{"compound": "C19H14O3", "space_group": "P-1", "method": "r2SCAN+rVV10", "average volume of carbon atoms by Bader partitioning [Å^3]": 10.3, "average volume of hydrogen atoms by Bader partitioning [Å^3]": 6.4, "average volume of oxygen atoms by Bader partitioning [Å^3]": 16.8}
{"compound": "Ca2Fe9O13", "space_group": "C2/m", "method": "r2SCAN+U", "average volume of calcium atoms by Bader partitioning [Å^3]": 11.0, "average volume of iron atoms by Bader partitioning [Å^3]": 8.6, "average volume of oxygen atoms by Bader partitioning [Å^3]": 12.1}